Within MACE-MPA-0 (machine-learned potential), the Co-Fe compound Co2Fe3 in No. 166 is found to have a heat of formation of 0.1 eV per atom. TaRu2 in Fd-3m was studied in PET-OMAD-S (machine-learned potential), where its heat of formation equals -0.1 eV per atom. the cobalt copper gallium antimonide CoCuGaSb in No. 26 was studied in SevenNet-l3i5 (machine-learned potential), where its heat of formation equals -0.1 eV per atom. Within GGA-PBE, ordered MoS1.5Te0.5 in No. 156 (remark: doubtful: it includes the strain energy of another functional's geometry) is found to have a heat of formation of -0.7 eV per atom. the yttrium iron germanide Y3Fe5Ge in No. 74 was studied in GGA-PBE, where its heat of formation equals 0.0 eV per atom. the niobium molybdenum tantalum sulfide NbMo2TaS8 in No. 187 was studied in PET-OMat-S (machine-learned potential) (remark: doubtful: it includes the strain energy of another functional's geometry), where its heat of formation equals -0.9 eV per atom. Within GGA-PBE, SrPbSn2O6 in I4mm is found to have a heat of formation of -1.8 eV per atom. Within WC, ordered GaAs0.5Sb0.5 in No. 156 is found to have a heat of formation of -0.2 eV per atom. ordered Sn0.5Si0.5P in No. 160 was studied in DFT-LDA (remark: doubtful: it includes the strain energy of another functional's geometry), where its heat of formation equals 0.0 eV per atom. Within GGA-PBEsol, NbZrGe2O8 in No. 119 is found to have a heat of formation of -2.3 eV per atom. Within rev-vdW-DF2, Ge2InGaTe5 in No. 160 is found to have a heat of formation of -0.2 eV per atom. Within GGA-PBEsol, the nickel iron oxide NiFeO3 in No. 155 (remark: doubtful: it includes the strain energy of another functional's geometry) is found to have a heat of formation of -1.1 eV per atom. Within vdW-DF, Zr2S2SeTe in No. 156 is found to have a heat of formation of -1.3 eV per atom. LaRe2SiC in Cmcm was studied in GGA-PBE (remark: doubtful: it includes the strain energy of another functional's geometry), where its heat of formation equals -0.4 eV per atom. SnPb5C4Ge2 in No. 156 was studied in GGA-PBEsol, where its heat of formation equals 1.0 eV per atom. the tin titanium niobium oxide Sn2TiNbO6 in No. 123 was studied in DFT-LDA (remark: doubtful: it includes the strain energy of another functional's geometry), where its heat of formation equals -2.4 eV per atom. the yttrium tin titanium oxide Y2SnTiO6 in No. 155 was studied in GGA-PBEsol, where its heat of formation equals -2.7 eV per atom. the lithium tantalum niobium oxide Li2TaNbO6 in No. 25 was studied in MACE-MPA-0+D3(BJ) (machine-learned potential), where its heat of formation equals -2.7 eV per atom. BaSr2V2O8 in R-3m was studied in PBE+U, where its heat of formation equals -3.0 eV per atom. Within GGA-PBE, the indium barium fluoride InBaF3 in No. 221 is found to have a heat of formation of -2.5 eV per atom. Within rev-vdW-DF2, YbGeAsCl in No. 160 is found to have a heat of formation of -1.2 eV per atom. Mg2Hg6SeSTe6 in No. 160 was studied in PET-OMat-S (machine-learned potential), where its heat of formation equals -0.3 eV per atom. the Lu-In compound LuIn3 in No. 221 was studied in GGA-PBEsol, where its heat of formation equals -0.4 eV per atom. Within r²SCAN, Mg2GeSiN4 in Pc is found to have a heat of formation of -1.1 eV per atom.